{"formula": "monoclinic HfO2", "sg": "P21/c", "case": "In on Hf's site next to interstitial Cu, charge +1, spin 1/2, about C1 symmetry, nucleus: Hf with 7 O at 2.04 to 2.25 Å, 3.78 Å from the atom with the most spin", "xc": "HSE06", "atomic spin population (Voronoi partitioning) [electrons]": 0.003, "d-projected spin magnetization within the atom's PAW sphere [electrons]": 0.002}
{"formula": "GaP", "case": "O–Mg defect pair (O_P–Mg_Ga), trigonal C_3v center, charge q = 0", "xc": "PBEsol at r²SCAN's lattice", "remark": "the cell may be too small", "defect bond length d_Mg-O from a single-k-point calculation in the 64-site supercell [Å]": 2.091}
{"formula": "3C-SiC", "sg": "F-43m", "case": "Co on Si's site, 3C polytype, charge -2, spin 3/2, about Td symmetry, nucleus: C with 4 Si at 1.88 to 1.89 Å, 5.66 Å from the atom with the most spin, mean of 4 alike", "xc": "PBEsol on HSE06 geometries", "¹³C Fermi contact term a [MHz]": 2.56, "dipolar ¹³C hyperfine coupling constant T (A∥ = a_iso + 2T) [MHz]": 0.06, "atomic spin population (Voronoi partitioning) [electrons]": 0.003}
{"formula": "the aqueous cleavage of the In-As bond of In(OH)2(H2O)-AsH2 (a cluster model of InAs) by water", "case": "1 further explicit water, in pure water, hydrolysis", "xc": "PBE0-D3(BJ)/SMD//B3LYP-D4", "remark": "this method missed its lab check; a structure keeps a stray imaginary mode; includes the metal's uptake of water; the metal may hold too few waters", "Gibbs free energy of the product complex relative to the separated reactants at 25 °C [kJ/mol]": 65.2}
{"formula": "gaseous Ti2(OiPr)6Cl2 in the saturated vapor over solid Ti2(OiPr)6Cl2", "case": "molecular crystal, space group P43212, 4 formula units per primitive cell", "xc": "rev-vdW-DF2", "remark": "this method missed its lab check on differences between like compounds; melting and decomposition are ignored; this method overstates metal-organics' vapor pressures, on average over tenfold; a very soft mode may overstate the entropy and pressure; this functional's sublimation energies depend on the pseudopotentials", "molar fraction at a saturation vapour pressure of 1 Torr": 1.6e-06}
{"formula": "amorphous In-Ga-O with In:Ga = 1:1", "case": "O atom (bonded to 1 In and 2 Ga; 3.39 Å from the defect) at an O vacancy (charge +2; the missing O was bonded to 2 In and 1 Ga; nearest metals In at 2.3 Å, In at 2.4 Å, Ga at 3.3 Å, In at 3.4 Å and In at 3.6 Å)", "xc": "HSE06 on r²SCAN geometries", "remark": "such values missed their lab check; a learned potential made the glass", "¹⁷O quadrupolar coupling constant C_Q [MHz]": 6.53}
{"formula": "amorphous In-Zn oxide (In:Zn = 1:5)", "case": "Zn atom (bonded to 4 O and 1 H; to 4 O without the defect; 2.05 Å from the defect) at interstitial H (charge -1; as H on metal; nearest metals Zn at 1.6 Å, Zn at 1.9 Å, Zn at 2.1 Å, Zn at 3.0 Å and Zn at 3.1 Å)", "xc": "HSE06 on r²SCAN geometries", "remark": "such values missed their lab check; a learned potential made the glass; usually not the lowest form at this charge", "⁶⁷Zn quadrupole coupling C_Q (eQV_zz/h) [MHz]": -13.8}
{"formula": "stibnite Sb2S3", "sg": "#62", "case": "In on the Sb site (In_Sb), 4c Wyckoff site, 5 S neighbors, mean distance 2.70 Å", "xc": "r²SCAN+rVV10 with HSE06 band edges", "remark": "such peaks were too low in GaN", "PL band maximum ħω_max for radiative capture of a VBM hole in charge state -2 [eV]": 0.96}
{"formula": "α-quartz SiO2(0001) slab with geminal silanols at 9.7 per nm²", "case": "band of the Si-O stretch of OH bonded to Si (mixed with the antisymmetric Si-O stretch of OH bonded to Si; the higher in wavenumber of 2 such; 3 modes per cell) at the reacting site after the step O-H* + HfCl4 → O-HfCl3* + HCl, in-plane cell area of 1.4 nm²", "xc": "r²SCAN+rVV10", "remark": "not checked against measurements; the product may have lower forms", "infrared intensity per cell for polarization perpendicular to the surface [km/mol]": 52}
{"formula": "gaseous IrBr(CO)3", "case": "name: bromotricarbonyliridium", "xc": "binary-encounter-Bethe (BEB) theory on Hartree-Fock orbitals with an ωB97M-V threshold", "remark": "not checked against measurements", "total electron-impact ionization cross section at 10 eV [Å²]": 0.143}
{"formula": "H-terminated Si(111) except at the reaction site", "case": "reaction Si3H8(g) → SiH(SiH3)2* + H* (dissociative adsorption) at two neighbouring top atoms (bare Si and bare Si), A = 1.15 nm² per surface cell", "xc": "transition-state theory on r²SCAN+rVV10", "remark": "this method missed its lab check on barriers; a lower path may exist", "lg(r/s⁻¹) per free surface site, gas → TS, 1 Torr, 400 °C": 2.8, "lg(r/s⁻¹) per free surface site, gas → TS, 1 Torr, 600 °C": 2.5, "lg(r/s⁻¹) per free surface site, gas → TS, 1 Torr, 800 °C": 2.4, "lg(r/s⁻¹) per free surface site, gas → TS, 1 Torr, 1000 °C": 2.3, "common logarithm of the rate constant in s⁻¹ for the adsorbed reactant to cross the barrier at 400 °C": 12.0, "common logarithm of the rate constant in s⁻¹ for the adsorbed reactant to cross the barrier at 600 °C": 12.1}
{"formula": "Mg/Ta co-substituted wurtzite GaN with cation-site fractions of 4.17% Mg and 2.08% Ta", "case": "zero external stress, single Ga45Mg2TaN48 SQS cell, concerted ferroelectric switching via layered hexagonal geometry", "xc": "PBEsol", "remark": "the same calculation in r2SCAN+rVV10 missed its lab check; real films switch at far lower fields", "theoretical intrinsic coercivity from the steepest slope of the polarization-reversal path, forward [MV/cm]": 35.9, "backward-switching intrinsic Ec, from the steepest gradient of the energy–polarization path [MV/cm]": 36.0}
{"formula": "amorphous phase of In-Ga-Zn-O with 2:3:1 cation stoichiometry", "case": "Ga atom (bonded to 4 O at 1.83 to 1.87 Å), pristine, quenched model 6", "xc": "r²SCAN", "remark": "such values missed their lab check; a learned potential made the glass", "⁷¹Ga QCC (C_Q) [MHz]": 7.3, "EFG tensor asymmetry": 0.76}
{"formula": "the reaction SiHI3* → SiHI2* + I* on Mo/Si-terminated tetragonal MoSi2(110)", "xc": "harmonic transition-state theory on optB88-vdW//rev-vdW-DF2", "remark": "the same calculation in rev-vdW-DF2 missed its lab check on barriers; it probably has a faster way to split; further bonds break past the saddle", "log10 k_fwd (s⁻¹) at 200 °C": 9.3, "log10 k_fwd (s⁻¹) at 300 °C": 9.9, "log10 k_fwd (s⁻¹) at 400 °C": 10.3, "lg(k_rev/s⁻¹) at 300 °C, site-normalised, unit coverages": 4.4, "reactive sticking coefficient at 300 °C (log10)": 0.0}
{"formula": "adsorbed layer of CH3C on Al-terminated Ni2Al3(10-11)", "case": "in-plane cell area 1.21 nm²", "xc": "rev-vdW-DF2", "work function at a coverage of 5.8 per nm² [eV]": 3.54, "mean atoms-in-molecules (Bader) net charge per adsorbate at 5.8 per square nanometre [e]": -2.09, "work function at a coverage of 8.3 per nm² [eV]": 3.75, "mean atoms-in-molecules (Bader) net charge per adsorbate at 8.3 per square nanometre [e]": -2.01}
{"formula": "an As dangling bond (backed by two Ga and one As) near the interface of Al2O3 on As-terminated GaAs(001)", "case": "1.6 Å into the GaAs from interface 2, the lower As-terminated (001) face of GaAs against Al2O3, total charge 0, reaction: As-H → H in one of that atom's back bonds", "xc": "r²SCAN + harmonic transition-state theory", "remark": "one path at one site in one model; the bonds that change differ from those named; only H's modes are counted; no tunnelling; not checked against measurements", "KIE (kH/kD) of the reverse reaction at 125 °C": 2.3, "KIE (kH/kD) of the reverse reaction at 400 °C": 1.8}